Compound & Space group & System & Functional & Largest spin moment on one atom [μB] \\
\hline
trigonal TiVSn2S8 & P-3m1, No. 164 & -3.6% biaxial strain in the (0001) plane & HSE06+D3(BJ) & 1.185 \\